{"compound": "Sr₂Pt₃O₈", "space_group": "C2/m, No. 12", "method": "r²SCAN", "E_form [eV atom⁻¹]": -1.49}